At the WC level, RbMgAuSe2 [Cmme] shows a calculated band gap of 1.96 eV.